Calculated properties

antiperovskite Na3OCl, Se_{Cl} defect, 1 in 8 / r2SCAN+rVV10 / net μ_spin per cell 1 μ_B / maximum atom-resolved spin moment 0.135 μ_B
Al2Ga5As7 (space group Cm), neutral V_{As} defect (site 2 of 7), 42-atom cell / DFT (PBE) (remark: doubtful) / net μ_spin per cell 0.325 μ_B / maximum atom-resolved spin moment 0.030 μ_B
Cd4Se3Te (space group Cm), As substituting for Se (site 2 of 3), 1 in 12 / TPSS (remark: doubtful: the moment doesn't fit the electron count, so bands are partly filled on this k-mesh) / net μ_spin per cell 0.555 μ_B / maximum atom-resolved spin moment 0.101 μ_B
Ga3InSe3S (space group P3m1), neutral H_{i} defect, 32-atom cell / DFT (r2SCAN) (remark: doubtful: the moment doesn't fit the electron count, so bands are partly filled on this k-mesh) / net μ_spin per cell 0.558 μ_B / maximum atom-resolved spin moment 0.097 μ_B
EuCo2Al9 (space group P6/mmm), neutral Co vacancy, 24-atom cell / DFT (PBE) / net μ_spin per cell 14.06 μ_B / maximum atom-resolved spin moment 6.587 μ_B
GeSiO4 (space group C2221), Al substituting for Si, 1 in 4 / r2SCAN+D3(BJ) / net μ_spin per cell 1 μ_B / maximum atom-resolved spin moment 0.175 μ_B
Y3TlZnP4 (space group P-43m), neutral Y vacancy, 36-atom cell / DFT (PBE) (remark: doubtful) / net μ_spin per cell 0.902 μ_B
CuAu-ordered GaInSb2, neutral V_{Ga} defect, 32-atom cell / PBE+D3(BJ) (remark: doubtful) / net μ_spin per cell 0.013 μ_B / maximum atom-resolved spin moment 0.002 μ_B
BSbO4 (space group I-4), neutral V_{Sb} defect, 24-atom cell / r2SCAN+D4 / net μ_spin per cell 5 μ_B / maximum atom-resolved spin moment 1.017 μ_B
AlIn3P2As2 (space group R3m), Ge_{As} defect (next to 3 Al and 1 In), 12.5% Ge / DFT (LDA) (remark: doubtful) / net μ_spin per cell 0.115 μ_B / maximum atom-resolved spin moment 0.010 μ_B
Cd2Mg2Se3Te (space group P3m1), neutral V_{Cd} defect (next to 4 Se), 32-atom cell / DFT (PBE) (remark: doubtful) / net μ_spin per cell 0.471 μ_B / maximum atom-resolved spin moment 0.092 μ_B
Al2BAs3 (space group P3m1), neutral V_{Al} defect (site 1 of 2), 24-atom cell / revPBE (remark: doubtful) / net μ_spin per cell 0.012 μ_B / maximum atom-resolved spin moment 0.001 μ_B
Zn6SSe3Te2 (space group P3m1), neutral V_{Zn} defect (site 5 of 6), 36-atom cell / vdW-DF-cx (remark: doubtful: the moment doesn't fit the electron count, so bands are partly filled on this k-mesh) / net μ_spin per cell 0.737 μ_B / maximum atom-resolved spin moment 0.202 μ_B
HfSiO4 (space group F-43m), Ag_{Si} defect, 1 in 4 / RPBE / net μ_spin per cell 1 μ_B / maximum atom-resolved spin moment 0.177 μ_B
Be2CsBO3F2 (space group R32), N_{O} defect, 1 in 12 / r2SCAN+D3(BJ) / net μ_spin per cell 1 μ_B / maximum atom-resolved spin moment 0.425 μ_B
GeSi5N8 (space group I-4), neutral V_{N} defect (next to 3 Si), 28-atom cell / DFT (PBE) / net μ_spin per cell 1 μ_B / maximum atom-resolved spin moment 0.183 μ_B
HfGe2N4 (space group R3m), neutral V_{Hf} defect (4-fold site), 28-atom cell / WC (remark: doubtful: the moment doesn't fit the electron count, so bands are partly filled on this k-mesh) / net μ_spin per cell 2.376 μ_B / maximum atom-resolved spin moment 0.606 μ_B
Hf3Ge3N8 (space group R3), C substituting for N (next to 3 Hf), 12.5% C / DFT (PBEsol) (remark: doubtful) / net μ_spin per cell 0.480 μ_B / maximum atom-resolved spin moment 0.131 μ_B
Mg5Se2Te3 (space group C2/m), neutral V_{Te} defect (site 2 of 2), 40-atom cell / DFT (r2SCAN) (remark: doubtful) / net μ_spin per cell 0.499 μ_B / maximum atom-resolved spin moment 0.011 μ_B
Al2GaLi3O6 (space group C2/m), neutral Li_{Al} defect, 36-atom cell / DFT (PBE) / net μ_spin per cell 2 μ_B / maximum atom-resolved spin moment 0.162 μ_B
TiPBr, neutral V_{Br} defect in a sheet, 36-atom cell / hybrid DFT (HSE06) / net μ_spin per cell 1 μ_B / maximum atom-resolved spin moment 0.556 μ_B
SnC (space group P63mc), V substituting for Sn (site 2 of 2), under +0.8% of biaxial strain in the (0001) plane, 25% V / rVV10 / net μ_spin per cell 1 μ_B / maximum atom-resolved spin moment 0.789 μ_B
Mg3SSeTe (space group P3m1), Sb_{Mg} defect (next to 1 S and 3 Se), 1 in 12 / DFT (PBE) (remark: doubtful: the moment doesn't fit the electron count, so bands are partly filled on this k-mesh) / net μ_spin per cell 0.776 μ_B / maximum atom-resolved spin moment 0.195 μ_B
SiCO4 (space group C2221), B substituting for C, 1 in 4 / DFT (PBEsol) / net μ_spin per cell 0.968 μ_B / maximum atom-resolved spin moment 0.138 μ_B
Zn5MgO6 (space group Cm), neutral V_{Zn} defect (site 2 of 5), 36-atom cell / PW91 (remark: doubtful: the moment doesn't fit the electron count, so bands are partly filled on this k-mesh) / net μ_spin per cell 1.837 μ_B / maximum atom-resolved spin moment 0.295 μ_B
stishovite (SiO2) (space group P42/mnm), neutral V_{Si} defect, 24-atom cell / DFT (r2SCAN) (remark: doubtful) / net μ_spin per cell 3.955 μ_B
defect chalcopyrite Ga2CdSe4, Ge_{Ga} defect (site 1 of 2), 1 in 10 / DFT (LDA) / net μ_spin per cell 0.926 μ_B / maximum atom-resolved spin moment 0.166 μ_B
LuAlO3 (space group R32), P substituting for O (next to 2 Al and 2 Lu), 16.7% P / PBE+D3(BJ) / net μ_spin per cell 1 μ_B / maximum atom-resolved spin moment 0.782 μ_B
rhombohedral In2ZnS4, Sb_{S} defect (next to 3 In), 25% Sb / r2SCAN+D3(BJ) (remark: doubtful) / net μ_spin per cell 0.306 μ_B / maximum atom-resolved spin moment 0.123 μ_B
Bi2MnTe4, Al_{Mn} defect in a sheet, 1 in 4 / DFT (PBE) (remark: doubtful: the moment doesn't fit the electron count, so bands are partly filled on this k-mesh) / net μ_spin per cell 14.22 μ_B / maximum atom-resolved spin moment 4.054 μ_B
GeSi2N4 (space group Imma), C_{N} defect (next to 1 Ge and 3 Si), 1 in 16 / DFT (LDA) / net μ_spin per cell 1 μ_B / maximum atom-resolved spin moment 0.178 μ_B
vacancy-ordered double perovskite PdRb2Cl6, Ba_{Rb} defect, 1 in 8 / DFT (r2SCAN) (remark: doubtful) / net μ_spin per cell 0.249 μ_B / maximum atom-resolved spin moment 0.034 μ_B